First-principles data

CoNiP2Ti4 [Pm] / DFT-r2SCAN / ⟨ε_2^inter⟩ (800–2500 nm): 38
Ge2La2Rh [C2/m] / DFT-r2SCAN / ⟨ε_2^inter⟩ (800–2500 nm): 26
O4RhRu [I41md] / DFT-r2SCAN / ⟨ε_2^inter⟩ (800–2500 nm): 19
HfIn2Nb [P4/mmm] / DFT-r2SCAN / ⟨ε_2^inter⟩ (800–2500 nm): 33
Ru3Ti4Zn [Pmmm] / DFT-r2SCAN / ⟨ε_2^inter⟩ (800–2500 nm): 27
RuSc3Si3 [C2/m] / DFT-r2SCAN / ⟨ε_2^inter⟩ (800–2500 nm): 31
Au2MgPt5 [I4/mmm] / DFT-r2SCAN / ⟨ε_2^inter⟩ (800–2500 nm): 67
CuIrNiSr [R3m] / DFT-r2SCAN / ⟨ε_2^inter⟩ (800–2500 nm): 26
Ga4IrZr [Cmcm] / DFT-r2SCAN / ⟨ε_2^inter⟩ (800–2500 nm): 41
Ga5RhTi [P4/mmm] / DFT-r2SCAN / ⟨ε_2^inter⟩ (800–2500 nm): 23
Co2Ti2Zr [Cmc21] / DFT-r2SCAN / ⟨ε_2^inter⟩ (800–2500 nm): 41
AgGa3Y2 [P3m1] / DFT-r2SCAN / ⟨ε_2^inter⟩ (800–2500 nm): 24
Cr5P3Zr [P21/m] / DFT-r2SCAN / ⟨ε_2^inter⟩ (800–2500 nm): 41
La2Ni4Sb3As [P-4m2] / DFT-r2SCAN / ⟨ε_2^inter⟩ (800–2500 nm): 31
NiPSc2 [Amm2] / DFT-r2SCAN / ⟨ε_2^inter⟩ (800–2500 nm): 22
Cu2LaScSi2 [P-3m1] / DFT-r2SCAN / ⟨ε_2^inter⟩ (800–2500 nm): 22